First-principles data

Task: estimate the DFT (r2SCAN) result for NbMn₂Co₃ (Cmmm, orthorhombic).
Answer: magnetisation μ_0M 1.54 T and spin polarization of the density of states at the Fermi level 66 %

Task: estimate the r2SCAN+U result for Na₂Ca₂NpO₆ (C2/m, monoclinic).
Answer: magnetisation μ_0M 0.071 T

Q: What does DFT (r2SCAN) give for Eu3Rh2H12 (P-3m1)?
A: The magnetisation μ_0M is 1.31 T.

Q: What does r2SCAN+rVV10 give for PbPuCl₆ (R-3, rhombohedral)?
A: The magnetisation μ_0M is 0.20 T.